vitreous ZnSnO3, reaction Zn-O + H2O → Zn-OH + H-O of one molecule with one Zn-O bond, final state, representative 2.06 Å Zn–O bond, attacked Zn with 4 O neighbours, leaving O with 3 Zn + 1 Sn neighbours at 86°, 109°, 118° to the bond / r2SCAN+rVV10 (remark: a learned potential made the glass; other bonds change too) / distance from the attacked Zn to the leaving O: 3.11 Å / distance from the attacked Zn to the molecule's O: 2.12 Å / distance from the molecule's O to the transferred H: 1.47 Å / distance from the leaving O to the transferred H: 1.01 Å